Calculated properties

With harmonic transition-state theory on rev-vdW-DF2, we obtain for the reaction SiH3N(CH3)2* → SiH2N(CH3)2* + H* on Ni/Si-terminated NiSi(111) precovered with 1.9 (EtCp) per nm² (1.54 nm² cell) (remark: this method missed its lab check on clean surfaces' barriers; the saddle has no imaginary mode on a rigid slab; the saddle is mainly another motion than the bond's breaking; may be too fast, as any rise to the separated fragments isn't counted) a log₁₀ of the forward rate constant k$_f$ (s⁻¹) at 200 °C of 11.4, a log₁₀ of the forward rate constant k$_f$ (s⁻¹) at 300 °C of 11.6 and a log₁₀ of the forward rate constant k$_f$ (s⁻¹) at 400 °C of 11.7.

With harmonic transition-state theory on r2SCAN+rVV10//rev-vdW-DF2, we obtain for the reaction Si2Cl6* → SiCl2SiCl3* + Cl* on Si-terminated PtSi(011) (axes b < a < c) precovered with 3.8 PF3 per nm² (1.58 nm² cell) (remark: the same calculation in rev-vdW-DF2 missed its lab check on clean surfaces' barriers; the layer has a lower arrangement that the search missed; the surface itself rearranges; DFT didn't follow the whole path; may be too fast, as any rise to the separated fragments isn't counted) a log₁₀ of the forward rate constant k$_f$ (s⁻¹) at 200 °C of 3.8, a log₁₀ of the forward rate constant k$_f$ (s⁻¹) at 300 °C of 5.1, a log₁₀ of the forward rate constant k$_f$ (s⁻¹) at 400 °C of 6.0 and a base-10 logarithm of the reaction probability per incident gas molecule at 300 °C, if not blocked by the layer of -7.4.

Calculations on the gas-phase dissociation CrO2(OH)(OtBu)⁻ → CrO2(OtBu)⁻ + OH with ωB97M-V//ωB97X-D3(BJ) (remark: not checked against measurements; the double hybrid and the other functionals disagree) yield a ΔE$_{diss}$(0 K) of 3.42 eV.

With DFT (r2SCAN), we obtain for B on C's site at the C core of the 90° Shockley partial in SiC (F-43m, No. 216) (Burgers vector 1/6⟨112⟩, line along ⟨110⟩, glide plane (111), core structure: glide set, with the double-period reconstruction, one defect per 12.3 Å of line) (remark: this method missed its lab check in Si) an E$_b$ to the dislocation (E$_b$ > 0 attractive), E$_F$ − E$_{VBM}$ = 0.52 eV of 2.00 eV and an E$_b$ to the dislocation (E$_b$ > 0 attractive), E$_F$ − E$_{VBM}$ = 1.72 eV of 1.42 eV.

Calculations on the reaction in which H$_2$O$_2$ in water oxidizes the gallium–arsenic bond of the GaAs model cluster Ga(OH)$_2$(H$_2$O)-AsH$_2$ (extra explicit H2O: 6, etchant: 1 mol/L, reaction type: multistep oxidation) with B3LYP-D4/C-PCM (remark: this method missed its lab check; the metal has fewer neighbors than in many solids, so may react far more easily than its film; the metal may hold too few waters; ωB97M-V's barriers on metals are below measured ones) yield a free energy difference at 25 °C between the two points that fix the ωB97M-V barrier (upper minus lower) of 91.5 kJ mol⁻¹.

With DFT (PBEsol), we obtain for randomly placed Ru atoms on Ir sites in Ir (Fm-3m) (25.0 per 100 lattice sites) a minimum interatomic distance r$_{min}$ for Ru-Ru pairs of 2.63 Å, a smallest separation between any ruthenium atom and its nearest iridium neighbour of 2.64 Å and a minimum interatomic distance r$_{min}$ for Ir-Ir pairs of 2.66 Å.

Calculations on a Hf–Hf defect pair ($\mathrm{Hf_{Si}}$–$\mathrm{Hf_{Si}}$) in α-quartz SiO$_2$ (charge -1, spin 1/2, about C1 symmetry, nucleus: O with 2 Si at 1.61 to 1.62 Å, 3.57 Å from the atom with the most spin) with hybrid DFT (HSE06) yield a net p-electron spin within the atom's projector augmented-wave sphere of 0.005 electrons.

With ωB97M-V//ωB97X-D3(BJ), we obtain for the protonolysis reaction Sn(CH$_3$)I$_3$(g) + HI(g) → SnI$_4$(g) + CH$_4$(g) an Eckart tunneling correction factor for the highest transition state at 100 °C of 3.8, an Eckart tunneling correction factor for the highest transition state at 200 °C of 2.1, an Eckart tunneling correction factor for the highest transition state at 300 °C of 1.6 and an Eckart tunneling correction factor for the highest transition state at 400 °C of 1.4.

With r2SCAN+rVV10, we obtain for a free-standing (100) film of 6 cation layers cut from polar orthorhombic (Pca21) Hf0.5Zr0.5O2 (polar axis c, Hf and Zr in alternate planes, 1×2 cell, bare, doped with 2 Dy for Hf and 1 O vacancy per 51 Å² cell, dopants in the outermost cation layer at the face with the lower vacuum level before doping) (remark: not checked against measurements; the doped film is only metastable) a ⟨ECoN⟩ of Dy of 5.0, an avg. bond length (Dy) of 2.231 Å, an average Bader charge on the dysprosium atoms of 2.10 e, a shortest Dy–Dy distance of 4.30 Å, a shortest Dy–vacancy distance d(Dy–V_O) of 2.50 Å and an average change in the vectors between bonded atoms far from any dopant of 0.02 Å.

With HSE06 on r2SCAN geometries, we obtain for a Zn atom (bonded to 4 O; to 5 O without the defect; 3.71 Å from the defect) at an O vacancy (charge +2; the missing O was bonded to 4 Zn; nearest metals Zn at 2.0 Å, Zn at 2.1 Å, Zn at 2.1 Å, Zn at 2.3 Å and Ga at 3.3 Å) in amorphous InGaZnO_x (In/Ga/Zn molar ratio 5/1/6) (remark: such values missed their lab check; a learned potential made the glass; the sign means little, as η is near 1) a ⁶⁷Zn quadrupole coupling constant (C_Q) of 16.1 MHz.

Calculations on SiH$_3$CH$_3$* dissociation to SiH$_2$CH$_3$* + H* on the (111) face of Si-terminated NiSi$_2$ carrying 5.2 CH$_2$CHCH$_2$ per nm² (lateral cell area: 1.15 nm²) with r2SCAN+rVV10//rev-vdW-DF2 (remark: the same calculation in rev-vdW-DF2 missed its lab check on clean surfaces' barriers; the surface itself rearranges; the layer has a lower arrangement that the search missed; the search may have missed a lower arrangement of the layer) yield a reaction barrier measured from the adsorbed reactant of 1.15 eV and a reverse reaction barrier with respect to separately adsorbed products of 1.88 eV.

Calculations on a Sc–Si defect pair ($\mathrm{Sc_{Hf}}$–$\mathrm{Si_{Hf}}$) in monoclinic HfO$_2$ (charge -2, spin 1/2, about C1 symmetry, nucleus: O with 1 Si at 1.68 Å and 2 Hf at 2.11 to 2.19 Å, 1.68 Å from the atom with the most spin) with hybrid DFT (HSE06) yield a ¹⁷O A$_{iso}$ of -65.8 MHz, an axial component of the ¹⁷O hyperfine tensor, (A∥ − A$_{iso}$)/2 of -8.48 MHz, a C$_Q$(¹⁷O) of -3.26 MHz, an asymmetry of the EFG tensor of 0.65, a N↑ − N↓ in the atom's Voronoi cell of 0.053 electrons and a PAW-sphere s spin population of the atom of 0.007 electrons.

Calculations on the reactant adduct in the vapor-phase ligand-exchange step SiH$_2$F$_2$ + BH$_3$ → SiH$_3$F + BH$_2$F (2S+1 = 1) with PBE0-D3(BJ)//ωB97X-D3(BJ) (remark: not checked against measurements) yield an enthalpy relative to the separated reactants at 298 K of -83.7 kJ mol⁻¹.

With harmonic transition-state theory on rev-vdW-DF2, we obtain for the reaction N2O* → NO* + N* on Ru(0001) precovered with 2.5 acac per nm² (1.59 nm² cell, acac: acetylacetonate) (remark: this method missed its lab check on clean surfaces' barriers) a log₁₀ of the forward rate constant k$_f$ (s⁻¹) at 200 °C of 11.2, a log₁₀ of the forward rate constant k$_f$ (s⁻¹) at 300 °C of 11.5, a log₁₀ of the forward rate constant k$_f$ (s⁻¹) at 400 °C of 11.7, a log10(k$_{rev}$/s⁻¹) at 300 °C, per site at unit coverages of -4.9 and a base-10 logarithm of the reaction probability per incident gas molecule at 300 °C, if not blocked by the layer of 0.0.

Calculations on Ca-Hf co-doped wurtzite AlN with 16.7% Ca and 16.7% Hf on the cation sites ((0001) layer under equibiaxial strain of +2%, one Al$_{32}$Ca$_8$Hf$_8$N$_{48}$ special quasi-random cell, domain-wall-free polarity inversion through the h-BN-like layered structure) with DFT (r2SCAN) (remark: the same calculation in r2SCAN+rVV10 missed its lab check; real films switch at far lower fields) yield an intrinsic coercive field from the maximum slope of the switching path, forward of 21.2 MV/cm and an intrinsic coercive field from the maximum slope of the switching path, backward of 21.4 MV/cm.

Calculations on a Ca–N defect pair ($\mathrm{Ca_{Y}}$–$\mathrm{N_{O}}$) in cubic Y$_2$O$_3$ (ground-state configuration in each charge state) with DD-r2SCAN (remark: the supercell may bias an open shell's anisotropy; not checked against measurements) yield a biaxial strain coefficient of the defect formation energy ((001) plane, tensile positive), lowest value over all orientations, charge state -1, Fermi energy at the valence-band edge of -73 meV/%, a maximum dE_f/dε over defect orientations for biaxial tensile strain in the (001) plane, q = -1, E$_F$ at the VBM of -45 meV/%, a dE_f/dε for uniaxial stress ∥ [110] (ε > 0 in tension, q = -1, E$_F$ = E$_{VBM}$, min. over orientations) of -46 meV/% and a formation energy change per unit tensile strain under [110] uniaxial stress, highest value over orientations, q = -1, E$_F$ at the valence band maximum of -12 meV/%.

Calculations on a single Ag adatom on the uncovered wurtzite ZnO(10-10) surface with transition-state theory on HSE06//r2SCAN+rVV10 with r2SCAN+rVV10's prefactor (remark: the same calculation in r2SCAN+rVV10 missed its lab check on barriers) yield a single-path hopping rate in the second most favorable direction at 25 °C of 270000 s⁻¹, a single-path hopping rate in the second most favorable direction at 100 °C of 6.1e+06 s⁻¹, a single-path hopping rate in the second most favorable direction at 250 °C of 2.1e+08 s⁻¹ and a single-path hopping rate in the second most favorable direction at 400 °C of 1.5e+09 s⁻¹.

With PBEsol on HSE06 geometries, we obtain for Y on Al's site next to Zr on Al's site in wurtzite AlN (P63mc) (charge 0, spin 1/2, about Cs symmetry, nucleus: Al with 4 N at 1.87 to 1.93 Å, 3.0 Å from the atom with the most spin) (remark: the isotropic part lacks core polarization) an isotropic component of the aluminum-27 hyperfine interaction of 33.6 MHz and a b(²⁷Al) = (A$_∥$ − A$_{iso}$)/2 of 0.71 MHz.

With PBEsol on r2SCAN geometries, we obtain for Ir_i in amorphous CaMgSi$_2$O$_6$ (net charge +3, Fermi energy at midgap, cell average over ground-state sites) (remark: not checked against measurements; a learned potential made the glass) an incorporation energy with respect to bulk Ir of 4.83 eV and an insertion energy relative to an isolated Ir atom of -3.54 eV.

Calculations on lutetium-doped tetragonal HfO$_2$ (space group P42/nmc) with Lu on 6.25% of its cation sites and compensating vacancies on 1.56% of its O sites (ε$_{xx}$ = ε$_{yy}$ = 0% referred to the polar phase's (111) plane, this phase's own lowest-energy orientation, one SQS realization, Hf$_{30}$Lu$_2$O$_{63}$) with r2SCAN+rVV10 (remark: the tetragonal cell is distorted, and is tetragonal only on average) yield a crystallographic density of 10.521 g/cc and an effective IR-active phonon frequency of 194 cm^-1.

With HSE06 on r2SCAN+rVV10 geometries, we obtain for Hf$_{0.5}$Zr$_{0.5}$O$_2$:Sn (Pca2₁, Sn on 6.25% of cation sites) (-2% biaxially strained (111) film, disorder represented by a single Hf$_{15}$Zr$_{15}$Sn$_2$O$_{64}$ SQS, concerted polarization flip via Pbcm as the oxygens pass between cations from one side of their plane to the other) (remark: not checked against measurements) a ferroelectric switching barrier of 159.6 meV per formula unit.

With HSE06-D3(BJ)//r2SCAN+rVV10, we obtain for the reaction Si-H* + SiH(NMe2)3 → Si-SiH(NMe2)2* + HNMe2 (ligand exchange on a hydrogen-ended surface) on Si(111), with one H on each top Si atom (1.15 nm² cell) (remark: its k-points omit Γ, so the gap may be too wide; the saddle covers only part of the step) a computed thin-slab band gap including surface states at the transition state of 1.85 eV.

With ωB97M-V/C-PCM//B3LYP-D4, we obtain for the SiHF$_3$ + S(O)$_2$(OH)(OOH) reaction yielding H$_2$SO$_4$ + SiF$_3$(OH) in water (1 M in pure H2O, no dissociation, no explicit solvent waters) (remark: checked against only a few measurements) a change in Gibbs energy on reaction at 25 °C of -461.7 kJ mol⁻¹.

Calculations on the homogeneous gas-phase protolytic reaction between RuF5 and H2O2 producing Ru(OOH)F4 and HF with PBE0-D3(BJ)//ωB97X-D3(BJ) (remark: the same calculation in ωB97M-V missed its lab check on transition metals' reaction enthalpies) yield a heat of reaction ΔH at 298 K of -65.6 kJ mol⁻¹.